## AgNa₂KO₂ (Pnnm)
HSE06 results
calculated lowest direct bandgap: 3.25 eV

## Pd₄KF₁₂ (R3̄)
HSE06 results
calculated lowest direct bandgap: 1.95 eV

## Bi₂Se₂S (Pnma)
HSE06 results
calculated lowest direct bandgap: 1.56 eV

## AgIn3P2Te2 (P-4m2)
HSE06 results
calculated lowest direct bandgap: 0.73 eV

## ilmenite-type SnMgO₃
HSE06 results
calculated lowest direct bandgap: 4.73 eV

## GdMoO5 (P21/c)
HSE06 results
calculated lowest direct bandgap: 3.88 eV

## Tb₂BaSe₄ (Pnma)
HSE06 results
remark: 4f levels left out
calculated lowest direct bandgap: 2.14 eV

## PtLa₂CaO₆ (P2₁/c)
HSE06 results
calculated lowest direct bandgap: 4.07 eV